Computed values

transition-state theory on ωB97M-V//r²SCAN+rVV10 predicts that the reaction O-[C8H11O2Si]* + Hf(NMe2)4 → O-Hf(NMe2)3* + [C8H11O2Si]NMe2 (Hf(NMe2)4 = tetrakis(dimethylamido)hafnium) at a full inhibitor layer of trimethoxy(phenyl)silane (bound by SiPh(OMe)3 + H* → SiC8H11O2* + CH4O; 2.1 per nm²), less one molecule per cell, on amorphous SiO2 with 4.1 OH/nm² (supercell area 1.45 nm², p_gas = 10 Pa) (remark: not checked against measurements; from a constrained structure, not a true saddle; one patch of a glass that a learned potential made; the reference layer relaxed to a lower form; the slab has a lower form; with estimated vibrations) has a log10(k/s⁻¹) from the adsorbed state at 250 °C of 1.5. transition-state theory on rev-vdW-DF2//r²SCAN+rVV10 gives the reaction Hf(NMe2)4 → Hf(NMe2)3* + NMe2* (Hf(NMe2)4 = tetrakis(dimethylamido)hafnium) at a full inhibitor layer of butanal (bound by butanal → C4H7O* + ½ H2; 3.8 per nm²) on clean Ru(0001) surface (supercell area 1.57 nm², p_gas = 10 Pa) (remark: not checked against measurements; the inhibitors move aside, over an unknown barrier; with estimated vibrations) a log10(k/s⁻¹) from the adsorbed state at 250 °C of -14.3. transition-state theory on optB88-vdW//r²SCAN+rVV10 gives the reaction Mo(CO)6 → MoC6O6(NH2)* (in which the surface's Si-N bond parts, with what it took from the surface in brackets) at a full inhibitor layer of hexafluoroacetylacetone (enol) (bound by Hhfac + NH2* → C5HO2F6* + NH3; 1.7 per nm²), less one molecule per cell, on amorphous Si3N4, surface groups: 4.3 NH2/nm² + 4.3 NH/nm² (supercell area 1.16 nm², p_gas = 10 Pa) (remark: not checked against measurements; its edge-sharing tetrahedra may be unusually reactive; one patch of a glass that a learned potential made; the slab has a lower form; with estimated vibrations) a log10(k/s⁻¹) from the adsorbed state at 250 °C of -3.3. transition-state theory on rev-vdW-DF2//r²SCAN+rVV10 predicts that the reaction Mo(CO)6 → Mo(CO)5* + CO* at a full inhibitor layer of butylphosphonic acid (bound by BuPO3H2 → PC4H10O3* + ½ H2; 5.4 per nm²) on clean W(110) surface (supercell area 1.48 nm², p_gas = 10 Pa) (remark: not checked against measurements; a structure isn't fully relaxed; an inhibitor lifts off the surface, over an unknown barrier; from a constrained structure, not a true saddle; includes a rearrangement of the surface; the inhibitors move aside, over an unknown barrier; with estimated vibrations) has a log10(k/s⁻¹) from the adsorbed state at 250 °C of -40.8. transition-state theory on rev-vdW-DF2//r²SCAN+rVV10 gives the reaction Ge-H* + Ge2H6 → Ge-GeH3* + GeH4 on Ge(100)-(2×1), with one H on each dimer atom (1.28 nm² cell, gas at 10 Pa) (remark: this method missed its lab check on sticking probabilities; a lower path may exist; with estimated vibrations) a log10(k/s⁻¹) from the adsorbed state at 250 °C of -5.1. transition-state theory on HSE06-D3(BJ)//r²SCAN+rVV10 predicts that the reaction O-H* + HfCp(NMe2)3 → O-Hf(C5H5)(NMe2)2* + HNMe2 (HfCp(NMe2)3 = (cyclopentadienyl)tris(dimethylamido)hafnium) at a full inhibitor layer of ethanethiol (bound by EtSH + OH* → C2H5S* + H2O; 3.3 per nm²), less one molecule per cell, on amorphous HfO2 with 6.7 OH/nm² (supercell area 1.19 nm², p_gas = 10 Pa) (remark: not checked against measurements; a lower path may exist; one patch of a glass that a learned potential made; with estimated vibrations) has a log10(k/s⁻¹) from the adsorbed state at 250 °C of -5.3. transition-state theory on HSE06-D3(BJ)//r²SCAN+rVV10 predicts that the reaction [C4H9O3P]H* + MoCl5 → [C4H9O3P]MoCl4* + HCl at a full inhibitor layer of butylphosphonic acid (bound by BuPO3H2 + OH* → PC4H10O3* + H2O; 5.6 per nm²), less one molecule per cell, on Cu2O(100) with a bridging OH density of 5.6 nm⁻², as a model of the native oxide on Cu (supercell area 1.43 nm², p_gas = 10 Pa) (remark: not checked against measurements; from a constrained structure, not a true saddle; its electronic state is in doubt; the adsorbed precursor is ionized, so this holds only at about one per cell; the reference layer relaxed to a lower form; the true top may be higher; with estimated vibrations) has a log10(k/s⁻¹) from the adsorbed state at 400 °C of 0.6. transition-state theory on HSE06-D3(BJ)//r²SCAN+rVV10 predicts that the reaction O-[C3H9Si]* + GaMe3 → O-GaMe2* + [C3H9Si]Me (GaMe3 = trimethylgallium) at a full inhibitor layer of (dimethylamino)trimethylsilane (bound by SiMe3(NMe2) + H* → SiC3H9* + C2H7N; 2.7 per nm²) on amorphous Al2O3 with 7.2 OH/nm² (supercell area 1.11 nm², p_gas = 10 Pa) (remark: not checked against measurements; one patch of a glass that a learned potential made; the slab has a lower form; with estimated vibrations) has a log10(k/s⁻¹) from the adsorbed state at 250 °C of -8.2.